GeHfZr (P4/nmm) | HSEsol | volume per atom 19.4 Å3/atom